Q: What does rev-vdW-DF2 give for InPbS (R-3m) (at a pressure of 3 GPa)?
A: The ΔV/V is -7.757 %.